Calculated properties

4H-SiC in P63mc, Be on Si's site next to Cl on C's site, 4H polytype, charge 0, spin 1/2, on the hexagonal site of C and the quasi-cubic site of Si, about C1 symmetry, nucleus: C with 4 Si at 1.88 to 1.90 Å, 4.4 Å from the atom with the most spin | r2SCAN on HSE06 geometries (remark: in a test radical the isotropic part was over 25% off the all-electron value) | isotropic ¹³C hyperfine coupling a 25.2 MHz | axial ¹³C hyperfine coupling b (A∥ = a + 2b) 1.54 MHz
HfF3-NHHf(OH)3 + HCl reaction in water (Hf–N cleavage, cluster model of an oxidized Hf nitride surface), explicit solvation by 3 extra waters, 1 molar etchant in preassociated form, bond from metal to entering group formed first | r2SCAN-D4/SMD//B3LYP-D4 (remark: this method missed its lab check; the metal has fewer neighbors than in many solids, so may react far more easily than its film; the metal may hold too few waters; ωB97M-V's barriers on metals are below measured ones; forms with a further bridge, which can be much lower, were left out) | Gibbs energy barrier at 25 °C (largest rise from the reactants or any minimum reached first) 61.9 kJ/mol | log10 of the Eyring rate per bond in s⁻¹ (25 °C, 1 mol/L of preassociated etchant) 2.0
AlN(10-10) surface with each top-layer Al capped by one NH2 and each top-layer N by one H, band of the Al-N stretch of NH bonded to Al and Mo (mixed with the Mo-N stretch of NH bonded to Al and Mo; one mode per cell) at the reacting site after the step N-H* + MoO2Cl2 → N-MoO2Cl* + HCl, 0.9 nm² surface cell | rev-vdW-DF2 (remark: the product may have lower forms) | harmonic wavenumber 791 cm-1
Zn/Hf co-substituted wurtzite Al0.75Sc0.25N with cation-site fractions of 2.08% Zn and 2.08% Hf, fully relaxed, one Al34Sc12HfZnN48 SQS, lowest unconstrained polarization switching pathway found for 48 f.u. | r2SCAN+rVV10 (remark: not checked against measurements) | switching barrier 70.3 meV per formula unit
gas-phase silylation NbH3Cp2 + SiH4 → NbH3(SiH3)Cp + CpH | ωB97M-V//ωB97X-D3(BJ) (remark: not checked against measurements) | reaction enthalpy at 298 K 272.5 kJ/mol | Gibbs energy of reaction at 100 °C and 1 bar 245.9 kJ/mol | Gibbs energy of reaction at 200 °C and 1 bar 238.7 kJ/mol | Gibbs energy of reaction at 300 °C and 1 bar 231.4 kJ/mol | Gibbs energy of reaction at 400 °C and 1 bar 224.0 kJ/mol
the reaction Ti(N(CH3)2)3(Cp)* → Ti(N(CH3)2)2(Cp)* + N(CH3)2* on Si-terminated C54-TiSi2(111) precovered with 13.2 H per nm², 1.82 nm² cell | rev-vdW-DF2 (remark: this method missed its lab check on clean surfaces' barriers; the surface itself rearranges; counts from the reactant's rearranged layer; the top may be too high, as its layer is in a higher form than the reactant's; the search may have missed a lower arrangement of the layer; may include a further rebuilding of the surface) | energy of the transition state relative to the gas-phase reactant 0.34 eV
amorphous indium zinc oxide with an atomic In:Zn ratio of 5:1, O atom (neighbours Zn at 1.98 Å (which has 5 O), Zn at 2.02 Å (4 O), In at 2.11 Å (6 O), In at 2.40 Å (6 O)), pristine, quenched model 7 | LAK ΔSCF on r2SCAN geometries (remark: not checked against measurements; a learned potential made the glass) | core-level O 1s binding-energy shift (relative to its element's mean in the defect-free film) -0.17 eV
second transition state in the aqueous cleavage of the Si-O bond of Si(OSiH3)3-OH (a cluster model of SiO2) by water (helped by NH4⁺), 3 further explicit waters, etchant at 1 mol/L, associative path; at this point: Si-O breaks and H transfer | B3LYP-D4/C-PCM | Si-O distance (bond to the leaving group) 1.869 Å | magnitude of the imaginary frequency 365 cm-1
Re at the coincidence-site interface formed by Mo(110) and wurtzite-type AlN(000-1) with N termination, solute replacing the most open Mo atom, one per 0.84 nm², 6:5 surface-cell coincidence, 19.5° rotation, strain on AlN 1.4% and -0.6% | r²SCAN (remark: not checked against measurements; an idealized interface, with no sites tried inside the AlN) | segregation energy from a substitutional site in bulk Mo (negative if bound) -0.06 eV
A-type La2O3, La-site Bi | r2SCAN with HSE06 band edges (remark: such peaks were too low in GaN) | emission peak if radiative (hole capture at charge -2) 2.61 eV
MgO, F–Ga complex (F_O–Ga_Mg), charge 0, atom: Ga with 5 O at 2.10 to 2.29 Å and 1 F at 2.55 Å, part of the defect | PBEsol ΔSCF on r2SCAN geometries (remark: such values missed their lab check, which had only other elements) | core-level Ga 2p binding-energy shift (relative to Ga on Mg's site at charge +1) -1.82 eV
amorphous indium gallium oxide with an atomic In:Ga ratio of 1:5, O atom (neighbours Ga at 1.81 Å (which has 4 O), Ga at 1.91 Å (4 O), Ga at 2.01 Å (6 O); 3.63 Å from the defect) at an O vacancy (charge 0; the missing O was bonded to 3 Ga; nearest metals Ga at 1.4 Å, Ga at 1.8 Å, Ga at 2.2 Å, Ga at 3.4 Å and Ga at 3.4 Å), spectrum broadened by 1 eV, photon energies calibrated using the experimental ZnO peak | r2SCAN with a full core hole (remark: not checked against measurements; a learned potential made the glass) | peak cross-section of the O K-edge absorption (1st of 4 peaks) 1.18 Mb | peak cross-section of the O K-edge absorption (2nd of 4 peaks) 0.74 Mb | peak cross-section of the O K-edge absorption (3rd of 4 peaks) 1.26 Mb | peak cross-section of the O K-edge absorption (4th of 4 peaks) 0.57 Mb